- reaction Mo(N(CH3)2)4* → Mo(N(CH3)2)3* + N(CH3)2* on Mo(110) precovered with 9.1 NH per nm², surface cell area 1.75 nm²: optB88-vdW//rev-vdW-DF2 (remark: the same calculation in rev-vdW-DF2 missed its lab check on clean surfaces' barriers; the layer rearranges into a higher form than its reference, and a lower one may exist; the barrier may be too high, as the path starts above the reactants' lowest state) activation barrier relative to the adsorbed reactant 0.67 eV
- decomposition of surface-bound CH3CH to surface-bound CH2CH and hydrogen adatom on W(110): r2SCAN+rVV10//rev-vdW-DF2 (remark: the same calculation in rev-vdW-DF2 missed its lab check) activation barrier relative to the adsorbed reactant 0.18 eV
- surface reaction Ni(CH2CHCH2)* → Ni(CH2CCH2)* + H* on the Ni-terminated δ-Ni2Si(100) surface (axes b < a < c): rev-vdW-DF2 (remark: this method missed its lab check; the barrier may be too low, as DFT didn't follow the whole path) activation barrier relative to the adsorbed reactant 1.03 eV
- reaction RhCp(CO)2* → Rh(cyclo[CCHCHCHCH])(CO)2* + H* on Rh(111) precovered with 5.1 O per nm², surface cell area 1.57 nm²: RPBE//rev-vdW-DF2 activation barrier relative to the adsorbed reactant 1.49 eV, energy of the activated complex relative to the reactant in the gas phase 0.72 eV, change in apparent activation energy relative to the clean surface, both measured from the gas phase 0.97 eV